DFT results

An In atom (neighbours O at 2.03, 2.04, 2.08 and 2.12 Å; nearest metal In at 3.22 Å; 2.35 Å from the defect) at an O vacancy (charge +2; the missing O was bonded to 4 In; nearest metals In at 2.4 Å, Ga at 2.4 Å, In at 2.6 Å, In at 2.7 Å and In at 2.7 Å) in amorphous In-Ga-Zn oxide (In:Ga:Zn = 3:1:1) was studied in LAK ΔSCF on r2SCAN geometries (remark: not checked against measurements; a learned potential made the glass; the structure isn't a minimum in HSE06; without the cell's charged background, about 0.2 eV higher per unit of positive charge), where its In 3d XPS binding energy shift vs. the mean over In atoms in the defect-free film equals 0.76 eV.
Within HSE06 (partly with r2SCAN force constants) + T-matrix and Boltzmann transport, an Y_Ga center in beta-Ga2O3 (C2/m) (octahedral Ga position, charge q = 0, defect density 1e20 cm⁻³, BTE-RTA at 300 K) (remark: the same calculation in r2SCAN missed its lab check) is found to have a ν at 50% cumulative κL of 2.1 THz and a cutoff phonon mean free path for 50% accumulation of κ_lat of 66 nm.
neutral aqueous hydrolysis of SiH2(OH)–GeH3 (a cluster mimicking SiGe) at the Si–Ge bond (model with 3 extra explicit waters, reacting associatively in pure water) was studied in DLPNO-CCSD(T)/CBS//B3LYP-D4 plus ωB97M-V/SMD solvation (remark: this method missed its lab check; the change with temperature is unreliable; ωB97M-V's barriers for Ge and SiGe are far above those from measured etch rates), where its log10 of the Eyring rate constant per bond (s⁻¹) in pure water at 80 °C equals -3.4 and its log10 of the Eyring rate constant per bond (s⁻¹) in pure water at 160 °C equals -1.9.
Within LAK on r2SCAN geometries, an O atom (bonded to 4 Zn; 3.38 Å from the defect) at an O vacancy (charge 0; the missing O was bonded to 4 Zn; nearest metals Zn at 1.6 Å, Zn at 1.7 Å, Zn at 1.7 Å, Zn at 1.9 Å and Zn at 3.7 Å) in amorphous gallium zinc oxide with an atomic Ga:Zn ratio of 1:5 (remark: such values missed their lab check; a learned potential made the glass; the sign means little, as η is near 1) is found to have a C_Q(¹⁷O) of -1.77 MHz.
Within DFT-r2SCAN, silicon on the Ni sublattice at the Σ3 (112)[1-10] symmetric tilt grain boundary in NiAl with the CsCl structure (solute coverage 1.24 atoms/nm²) is found to have a minimum Si-Ni internuclear distance of 2.23 angstrom, a minimum Si-Al internuclear distance of 2.49 angstrom and a change in grain boundary normal expansion with respect to the clean boundary of 0.03 angstrom.
the gallium–tungsten neutral-atom pair in isolation (lowest electronic state found, relative to the separated-atom limit) was studied in scalar-relativistic MP2 (remark: not checked against measurements), where its interaction energy at a separation of 0.9 Å equals 271.7 eV.
Within DD-RSH-CAM, interstitial Co in monoclinic HfO2 (P21/c) (remark: a lower state may be missing; this method missed its lab check on levels) is found to have a zero-phonon line (ZPL) for hole capture at q = +1 of 4.32 eV, a Franck-Condon shift dFC for capture of a hole by a center of charge +1 of 1.03 eV, a mean phonon energy ħω for hole capture at q = +1 of 62 meV, a lower bound on the Huang–Rhys factor S for hole capture in charge state +1 of 16.4, a classical hole capture barrier (q = +1) of 2.65 eV and a PL peak position for radiative hole capture by the +1 charge state of 3.30 eV.
Within PBEsol (partly with r2SCAN force constants) + T-matrix and Boltzmann transport, interstitial F in 3C-SiC (F-43m) (charge +1, no free-carrier scattering) (remark: the same calculation in r2SCAN missed its lab check on dopants that give free carriers; the defect's scattering is probably a little low; may not be converged in the phonon mesh; from a small supercell, whose images affect the defect strongly; rough, as an atom is too loosely held to be harmonic) is found to have a defect concentration for a 10% reduction in lattice thermal conductivity at 300 K of 9.1e+18 per cm³ and a defect concentration for a 50% reduction in lattice thermal conductivity at 300 K of 1.6e+20 per cm³.
Within r2SCAN+rVV10, the reaction O-TaCl4* + H2O → O-TaCl3(OH)* + HCl (co-reactant's ligand exchange; following O-H* + TaCl5 → O-TaCl4* + HCl; the grafted Ta is bonded to one O and one OH of the surface) on α-cristobalite SiO2(101) surface with a single-silanol density of 4.9 nm⁻² (surface supercell of 1.63 nm²) (remark: this method missed its lab check on barriers; a lower path may exist) is found to have an energy barrier measured from the adsorbed state of 1.04 eV, a TS energy vs. separated reactants of -0.20 eV, an Ea,rev (from adsorbed products) of 0.17 eV and an overall barrier height, largest energy difference between any state and a later, higher one, counting desorption of 1.31 eV.
Within ωB97M-V/SMD//B3LYP-D4 with no outer waters, the aqueous conversion of [Mn(C3H4N2)(OH)(H2O)4]⁺ (octahedral, sextet, ligand bound by 1 ring N, protonated at ring N) to [Mn(C3H3N2)(H2O)5]⁺ (octahedral, sextet, ligand bound by 1 ring N) (balanced by liquid water; ligand, in any protonation state: pyrazole) (remark: not checked against measurements) is found to have a standard Gibbs energy change at 25 °C of 4.4 kJ mol⁻¹.
A Ga atom (bonded to 4 O at 1.83 to 1.89 Å) (the lower in coupling of 2 such) in a-InGaZnO4 (low density, 5.24 g/cc) (quenched structure 4, no defects) was studied in r2SCAN with semicore states (remark: such values missed their lab check; a learned potential made the glass), where its ⁷¹Ga NMR quadrupolar coupling parameter C_Q equals -9.3 MHz.
Within RPBE//rev-vdW-DF2, the splitting of the cyclic adsorbate CH2CHCHCHCHCH into adsorbed C6H6 and one hydrogen adatom on the (111) face of rhodium (remark: not checked against measurements) is found to have a surface reaction energy ΔE, each adsorbate in its own cell of -0.47 eV.
An ordered monolayer of the alkyne C20H38 (Si-H* + R-C≡CH → Si-CH=CHR*, R = octadecyl) on Si(111), with one H on each top Si atom (3.13 molecules per nm², 2 per cell) was studied in rev-vdW-DF2 (remark: this kind of calculation missed its lab check; such changes were mostly too negative), where its work function change upon coating (vacuum level shift, no band bending) equals -0.87 eV.
the (501)[010] symmetric tilt grain boundary in θ-CuAl2 was studied in PBEsol + Landauer transport (remark: the same calculation in r2SCAN missed its lab check on pure metals' clean boundaries; may include another fault beside the boundary), where its specific resistance equals 0.986 fΩ m², its mean electron reflection probability equals 48.8 % and its specific Landauer conductance (per unit area) equals 0.4954 ×10¹⁵ S/m².
A Zn atom (bonded to 4 O; 2.13 Å from the defect) at an O vacancy (charge +2; the missing O was bonded to 3 In and 1 Zn; nearest metals In at 2.1 Å, Zn at 2.1 Å, In at 2.3 Å, In at 2.7 Å and In at 3.3 Å) in non-crystalline In–Ga–Zn oxide with [In]:[Ga]:[Zn] = 2:1:2 was studied in DFT-r2SCAN (remark: not checked against measurements; a learned potential made the glass; without the cell's charged background, about 0.2 eV higher per unit of positive charge; with the core hole its sign may differ), where its Zn 1s binding energy shift in the initial-state approximation, relative to the Zn mean in the pristine film equals -0.37 eV and its Zn 1s binding energy shift in the initial-state approximation, relative to the same atom without the defect equals -0.39 eV.
Within HSE06 ΔSCF, a Si atom (bonded to 1 F at 1.61 Å and 3 Si at 2.33 to 2.35 Å; bonded to the added F; 1.0 Å into the Si from the interface) at a Si dangling bond (backed by three Si, a model of the Pb1 centre) with added F (charge 0; 0.2 Å into the Si from the interface) in a stack of structural model 3 of SiO2 on (001)-oriented Si (remark: atoms' shifts narrowly missed their lab check; one small model of the interface; the frozen core made Si's shifts 12% too large in test molecules) is found to have a Si 2p core-level shift (CLS) referenced to the same atom in the defect-free cell of 1.10 eV.
Within ωB97M-V/SMD//B3LYP-D4, the first intermediate in the aqueous cleavage of the Si-C bond of Si(OH)3-CH2SiH3 (a cluster model of SiC or SiCO) by HF with H3O⁺ (3 further explicit waters, etchant at 1 mol/L, its parts already together, dissociative path; at this point: with the bond whole) is found to have a Si-C WBO (bond to leaving group) of 0.40, an IAO atomic charge at the Si centre of 1.96 e and an IAO partial charge of the leaving carbon atom of -1.03 e.
The reaction Si-CH3 + H2S → Si-SH + CH4 of one molecule with one Si-CH3 bond in amorphous Si36N22C28H54 (SiCN:H, [H] = 39 at.%) (scissile bond of 1.87 Å chosen to give a low-energy product, attacked Si center bearing 2 N and 2 C, departing C bearing 3 H and 1 Si, angled 109°, 110° and 114° from that bond) was studied in r2SCAN on r2SCAN+rVV10 geometries (remark: not checked against measurements; the glass is a bond-switching model), where its energy of the molecular precursor state relative to the gas-phase molecule plus the empty glass equals 0.08 eV.
Within r2SCAN+rVV10, the reaction Si-O + HF → Si-F + H-O of one molecule with one Si-O bond in fluorosilicate glass (SiOF) with 7% F (modelled as Si36F8O68) (lowest found in a search over such bonds) (remark: this method missed its lab check on reaction energies; the glass is a bond-switching model) is found to have an energy change on reaction, starting from the free gas and the gas-free glass (negative when favoured) of -0.70 eV.
The reaction [C2H3O2]* + Ti(NMe2)4 → NMe2* + [C2H3O2]Ti(NMe2)3* (Ti(NMe2)4 = tetrakis(dimethylamido)titanium) at a full inhibitor layer of acetic acid (bound by AcOH → C2H3O2* + ½ H2; 7.6 per nm²), less one molecule per cell, on clean Ru(0001) (supercell area of 1.57 nm²) was studied in rev-vdW-DF2//r2SCAN+rVV10 (remark: not checked against measurements; a chelated product may be lower; a product has no bond to the surface, and might desorb), where its ΔE_rxn (separated reactants → adsorbed products) equals 0.59 eV.
an isolated W adatom on a pseudomorphic Pd monolayer on Mo(110) was studied in transition-state theory on PBEsol with r2SCAN+rVV10's prefactor (remark: not checked against measurements; the adatom is metastable, as it's lower once it enters or rearranges the surface; the added element's arrangement is assumed; the prefactor is assumed, and may be tenfold off), where its kex per path, adatom ↔ surface atom (T = 25 °C) equals 2.2e+09 s⁻¹, its kex per path, adatom ↔ surface atom (T = 100 °C) equals 1.1e+10 s⁻¹, its kex per path, adatom ↔ surface atom (T = 250 °C) equals 6.7e+10 s⁻¹ and its kex per path, adatom ↔ surface atom (T = 400 °C) equals 1.8e+11 s⁻¹.
the reaction Ni(acac)2* → Ni(CH3C(O)CHC(CH2)O)(acac)* + H* on Ni/Si-terminated NiSi(111) precovered with 2.6 Si per nm² (1.54 nm² cell, acac: acetylacetonate) was studied in RPBE//rev-vdW-DF2, where its TS energy vs. gas-phase reactant equals 1.99 eV.
Within transition-state theory on r2SCAN+rVV10, acetylacetone (enol) adsorbed on non-crystalline Si3N4 with 4.3 surface NH2 and 4.3 surface NH per square nanometer (supercell area of 1.16 nm²) (remark: not checked against measurements; one patch of a glass that a learned potential made; the slab has a lower form) is found to have an Arrhenius desorption activation energy of the intact molecule at 250 °C of 0.60 eV, a log10(ν_des / s⁻¹) for desorption of the intact molecule at 250 °C of 17.4, a log10 of the rate coefficient for molecular desorption in s⁻¹ at 150 °C of 10.2, a log10 of the rate coefficient for molecular desorption in s⁻¹ at 250 °C of 11.6, a log10 of the rate coefficient for molecular desorption in s⁻¹ at 350 °C of 12.5 and a log10 of the rate coefficient for molecular desorption in s⁻¹ at 450 °C of 13.1.
the reaction Zn(C2H5)(hfac)* → Zn(hfac)* + C2H5* on Cu(111) (hfac: hexafluoroacetylacetonate) was studied in r2SCAN+rVV10//rev-vdW-DF2 (remark: this method puts whole depositions too far uphill), where its surface reaction energy ΔE, each adsorbate in its own cell equals 0.02 eV.